dimanganese phosphide (space group P4/nmm) | r2SCAN | density: 6.12 g cm⁻³ | atomisation energy per atom: 3.84 eV per atom | N(EF): 0.452 per eV per atom; vs experimental value: Mn2P (Fe2P type, P-62m): density 6.32 g/cm³